Calculated properties

Na2Sm2Ti3O10 [I4/mmm] by DFT-r2SCAN → principal component of the electric field gradient at the sodium site -0.63 ×10²¹ V/m², ηQ(Na) 0.00, magnitude of CQ(Na) 1.59 MHz, highest NQR transition frequency for Na 0.795 MHz
Pd12ZrMg3 [P4/mmm] by DFT-r2SCAN → principal component of the electric field gradient at the zirconium site -0.61 ×10²¹ V/m², ηQ(Zr) 0.00, magnitude of CQ(Zr) 2.58 MHz, highest NQR transition frequency for Zr 0.775 MHz
Sc2CeCs3S6 [C2/m] by r2SCAN+rVV10 → principal component of the electric field gradient at the scandium site 0.68 ×10²¹ V/m², ηQ(Sc) 0.13, magnitude of CQ(Sc) 3.62 MHz, highest NQR transition frequency for Sc 0.773 MHz
Cu7Pd2Ca3 [R-3m] by DFT-r2SCAN → principal component of the electric field gradient at the palladium site -4.44 ×10²¹ V/m², ηQ(Pd) 0.00, magnitude of CQ(Pd) 70.9 MHz, highest NQR transition frequency for Pd 21.3 MHz
PtPdGe4 [Pnc2] by DFT-r2SCAN → principal component of the electric field gradient at the palladium site 3.47 ×10²¹ V/m², ηQ(Pd) 0.95, magnitude of CQ(Pd) 55.4 MHz, highest NQR transition frequency for Pd 14.8 MHz
(NH4)2VOF4·H2O [P2_1/c] by r2SCAN+U+rVV10 → principal component of the electric field gradient at the vanadium site 4.81 ×10²¹ V/m², ηQ(V) 0.12, magnitude of CQ(V) 6.04 MHz, highest NQR transition frequency for V 1.29 MHz
KFeC6O3N3 [R-3] by r2SCAN+rVV10 → principal component of the electric field gradient at the oxygen site -2.15 ×10²¹ V/m², ηQ(O) 0.21, magnitude of CQ(O) 1.33 MHz, highest NQR transition frequency for O 0.395 MHz, principal component of the electric field gradient at the nitrogen site -7.43 ×10²¹ V/m², ηQ(N) 0.03
AlInZn2La [I-4m2] by DFT-r2SCAN → principal component of the electric field gradient at the aluminum site -2.15 ×10²¹ V/m², ηQ(Al) 0.00, magnitude of CQ(Al) 7.63 MHz, highest NQR transition frequency for Al 2.29 MHz
silicon monoselenide (SiSe) [C2] by r2SCAN+rVV10 → principal component of the electric field gradient at the silicon site -3.76 ×10²¹ V/m², ηQ(Si) 0.72, principal component of the electric field gradient at the selenium site -35.6 ×10²¹ V/m², ηQ(Se) 0.22
Cs2Hg3Ge2S8 [P-1] by r2SCAN+rVV10 → principal component of the electric field gradient at the cesium site -3.85 ×10²¹ V/m², ηQ(Cs) 0.79, magnitude of CQ(Cs) 0.319 MHz, highest NQR transition frequency for Cs 0.064 MHz, principal component of the electric field gradient at the germanium site 2.09 ×10²¹ V/m², ηQ(Ge) 0.53
RuO(SO4) [C2/c] by DFT-r2SCAN → principal component of the electric field gradient at the ruthenium site 5.84 ×10²¹ V/m², ηQ(Ru) 0.97, magnitude of CQ(Ru) 65.0 MHz, highest NQR transition frequency for Ru 17.3 MHz, principal component of the electric field gradient at the sulfur site -1.53 ×10²¹ V/m², ηQ(S) 0.48
ZnK6P5 [Pmmn] by r2SCAN+rVV10 → principal component of the electric field gradient at the zinc site 11.9 ×10²¹ V/m², ηQ(Zn) 0.89, magnitude of CQ(Zn) 35.2 MHz, highest NQR transition frequency for Zn 9.46 MHz
SrN2 [C2/c] by DFT-r2SCAN → principal component of the electric field gradient at the strontium site 4.53 ×10²¹ V/m², ηQ(Sr) 0.35, magnitude of CQ(Sr) 33.4 MHz, highest NQR transition frequency for Sr 5.52 MHz, principal component of the electric field gradient at the nitrogen site 1.19 ×10²¹ V/m², ηQ(N) 0.31
Y3Au4 [R-3] by DFT-r2SCAN → principal component of the electric field gradient at the yttrium site -1.57 ×10²¹ V/m², ηQ(Y) 0.94
LiGaBr4 [P21/c] by r2SCAN+rVV10 → principal component of the electric field gradient at the lithium site 0.036 ×10²¹ V/m², ηQ(Li) 0.62, magnitude of CQ(Li) 0.034 MHz, highest NQR transition frequency for Li 0.018 MHz, principal component of the electric field gradient at the gallium site 2.41 ×10²¹ V/m², ηQ(Ga) 0.97
Hg2CaRb3Cl9 [P-3m1] by r2SCAN+rVV10 → principal component of the electric field gradient at the calcium site 0.028 ×10²¹ V/m², ηQ(Ca) 0.00, magnitude of CQ(Ca) 0.028 MHz, highest NQR transition frequency for Ca 0.006 MHz
Cr2PrKO8 [P-3m1] by DFT-r2SCAN → principal component of the electric field gradient at the potassium site -1.62 ×10²¹ V/m², ηQ(K) 0.00, magnitude of CQ(K) 2.37 MHz, highest NQR transition frequency for K 1.18 MHz, principal component of the electric field gradient at the chromium site -0.80 ×10²¹ V/m², ηQ(Cr) 0.00
Ag4Ga3Al [C2/m] by DFT-r2SCAN → principal component of the electric field gradient at the aluminum site -1.66 ×10²¹ V/m², ηQ(Al) 0.14, magnitude of CQ(Al) 5.88 MHz, highest NQR transition frequency for Al 1.76 MHz
C12H18Br2 [P2_1/c] by r2SCAN+rVV10 → principal component of the electric field gradient at the bromine site 70.6 ×10²¹ V/m², ηQ(Br) 0.06, magnitude of CQ(Br) 527 MHz, highest NQR transition frequency for Br 264 MHz
CdCu4Er [F-43m] by DFT-r2SCAN → principal component of the electric field gradient at the erbium site 0.00 ×10²¹ V/m², principal component of the electric field gradient at the copper site -5.22 ×10²¹ V/m², ηQ(Cu) 0.00, magnitude of CQ(Cu) 27.8 MHz, highest NQR transition frequency for Cu 13.9 MHz, principal component of the electric field gradient at the cadmium site 0.00 ×10²¹ V/m²
In5Rh6Ta [Cmmm] by DFT-r2SCAN → principal component of the electric field gradient at the tantalum site -3.62 ×10²¹ V/m², ηQ(Ta) 0.65, magnitude of CQ(Ta) 278 MHz, highest NQR transition frequency for Ta 56.9 MHz
In2Cu5Ba [Immm] by DFT-r2SCAN → principal component of the electric field gradient at the barium site -6.47 ×10²¹ V/m², ηQ(Ba) 0.71, magnitude of CQ(Ba) 36.9 MHz, highest NQR transition frequency for Ba 20.0 MHz, principal component of the electric field gradient at the indium site -14.3 ×10²¹ V/m², ηQ(In) 0.03
crawfordite (Na3SrCO7P) by DFT-r2SCAN → principal component of the electric field gradient at the strontium site -4.30 ×10²¹ V/m², ηQ(Sr) 0.17, magnitude of CQ(Sr) 31.7 MHz, highest NQR transition frequency for Sr 5.27 MHz, principal component of the electric field gradient at the carbon site 3.09 ×10²¹ V/m², ηQ(C) 0.13
PtLa2BaO5 [P4/mbm] by DFT-r2SCAN → principal component of the electric field gradient at the barium site -4.58 ×10²¹ V/m², ηQ(Ba) 0.00, magnitude of CQ(Ba) 26.1 MHz, highest NQR transition frequency for Ba 13.1 MHz, principal component of the electric field gradient at the lanthanum site 8.50 ×10²¹ V/m², ηQ(La) 0.30
Na2LaCO7P [P2_1/m] by DFT-r2SCAN → principal component of the electric field gradient at the sodium site -1.13 ×10²¹ V/m², ηQ(Na) 0.30, magnitude of CQ(Na) 2.84 MHz, highest NQR transition frequency for Na 1.44 MHz, principal component of the electric field gradient at the lanthanum site 4.88 ×10²¹ V/m², ηQ(La) 0.88
Ru2O2F3 [C2/c] by DFT-r2SCAN → principal component of the electric field gradient at the ruthenium site -14.0 ×10²¹ V/m², ηQ(Ru) 0.25, magnitude of CQ(Ru) 156 MHz, highest NQR transition frequency for Ru 46.1 MHz, principal component of the electric field gradient at the oxygen site -11.8 ×10²¹ V/m², ηQ(O) 0.13
Sc3CoSn2 [Pnma] by DFT-r2SCAN → principal component of the electric field gradient at the cobalt site 8.33 ×10²¹ V/m², ηQ(Co) 0.20, magnitude of CQ(Co) 84.6 MHz, highest NQR transition frequency for Co 18.1 MHz
CoMoTa2 [P4/mmm] by DFT-r2SCAN → principal component of the electric field gradient at the tantalum site 6.39 ×10²¹ V/m², ηQ(Ta) 0.00, magnitude of CQ(Ta) 490 MHz, highest NQR transition frequency for Ta 105 MHz, principal component of the electric field gradient at the molybdenum site 4.52 ×10²¹ V/m², ηQ(Mo) 0.00
CoTl3Na3O8 [R-3m] by DFT-r2SCAN → principal component of the electric field gradient at the sodium site -0.90 ×10²¹ V/m², ηQ(Na) 0.89, magnitude of CQ(Na) 2.27 MHz, highest NQR transition frequency for Na 1.28 MHz, principal component of the electric field gradient at the thallium site 23.0 ×10²¹ V/m², ηQ(Tl) 0.26
C8H6Br2CdN4 [Cmcm] by r2SCAN+rVV10 → principal component of the electric field gradient at the cadmium site -6.21 ×10²¹ V/m², ηQ(Cd) 0.06, principal component of the electric field gradient at the bromine site -16.1 ×10²¹ V/m², ηQ(Br) 0.25, magnitude of CQ(Br) 120 MHz, highest NQR transition frequency for Br 60.6 MHz
AlNiAu2 [P4mm] by DFT-r2SCAN → principal component of the electric field gradient at the nickel site -0.60 ×10²¹ V/m², ηQ(Ni) 0.00, magnitude of CQ(Ni) 2.35 MHz, highest NQR transition frequency for Ni 1.18 MHz, principal component of the electric field gradient at the aluminum site 0.83 ×10²¹ V/m², ηQ(Al) 0.00
GaNi3La2 [P6_3/mmc] by DFT-r2SCAN → principal component of the electric field gradient at the lanthanum site -8.48 ×10²¹ V/m², ηQ(La) 0.00, magnitude of CQ(La) 42.2 MHz, highest NQR transition frequency for La 9.05 MHz, principal component of the electric field gradient at the gallium site 8.85 ×10²¹ V/m², ηQ(Ga) 0.00